* trigonal WMo₂ [P3̄m1, No. 164]: PET-OMAD-S (machine-learned potential) heat of formation 0.00 eV/atom
* orthorhombic K₄PbI₆ [Pbam, No. 55]: DFT-PBEsol heat of formation -1.39 eV/atom
* orthorhombic InAl₂N₃ [Cmc2₁, No. 36]: DFT (LDA) (remark: doubtful: it includes the strain energy of another functional's geometry) heat of formation -1.17 eV/atom
* cubic TbYNi₄ [F4̄3m, No. 216]: DFT-PBEsol heat of formation -0.44 eV/atom
* rhombohedral HfTiC [R3m, No. 160]: DFT-PBEsol heat of formation -0.70 eV/atom
* MnFe2 [Fmmm]: PET-OMat-S (machine-learned potential) heat of formation 0.05 eV/atom
* tetragonal Ba₄F₄ICl₃ [I4mm, No. 107]: r²SCAN+D4 (remark: doubtful: it includes the strain energy of another functional's geometry) heat of formation -3.57 eV/atom
* KBa3 [P63/mmc]: DFT-PBEsol heat of formation 0.11 eV/atom
* orthorhombic In₂GaAlAs₄ [Pmm2, No. 25]: DFT (LDA) heat of formation -0.28 eV/atom
* monoclinic In₂Ga₂P₂SbAs [Cm, No. 8]: PBE+D3(BJ) (remark: doubtful: it includes the strain energy of another functional's geometry) heat of formation -0.16 eV/atom
* PbFCl-type barium hydride chloride: MACE-MPA-0 (machine-learned potential) heat of formation -1.68 eV/atom
* β-gallium monosulfide, 2D sheet, number of layers: 1: PBE+D3(BJ) heat of formation -0.68 eV/atom
* orthorhombic Ta₂NbMoCo₁₂ [Imm2, No. 44]: DFT-PBE heat of formation -0.18 eV/atom
* CdZn3O4 [P3m1]: MACE-MPA-0 (machine-learned potential) heat of formation -1.43 eV/atom
* FeVO4 [Cmcm]: DFT-PBE (remark: not the ground state) heat of formation -1.85 eV/atom [expt.: FeVO4 (P-1): formation enthalpy -277.72 kcal/mol (298 K)]
* rhombohedral InGaSbBi [R3m, No. 160]: PET-MAD-S 1.6 (machine-learned potential) heat of formation -0.11 eV/atom
* monoclinic ScInN₂ [Cm, No. 8]: DFT-PBEsol heat of formation -0.93 eV/atom
* rock-salt HfC [Fm-3m]: DFT (r2SCAN) (remark: doubtful: it includes the strain energy of another functional's geometry) heat of formation -1.18 eV/atom [expt.: formation enthalpy -230.1 kJ/mol (298 K)]
* In2AlGaP2As2 [Fmm2]: optB88-vdW heat of formation -0.34 eV/atom
* TbAl4 [Imma]: PET-OMat-S (machine-learned potential) heat of formation -0.35 eV/atom
* monoclinic Y₂Sc₃N₅ [C2/m, No. 12]: DFT-PBEsol heat of formation -1.96 eV/atom
* fluorite-type Al₂Cu [Fm3̄m, No. 225]: DFT-PBEsol heat of formation -0.18 eV/atom [expt.: Al2Cu (θ, I4/mcm): formation enthalpy -40.2 kJ/mol]
* orthorhombic HfZr₂TiN₂ [Amm2, No. 38]: DFT-PBE heat of formation -1.25 eV/atom
* trigonal V₂NbB₂C [P3̄m1, No. 164]: MACE-MPA-0 (machine-learned potential) heat of formation -0.45 eV/atom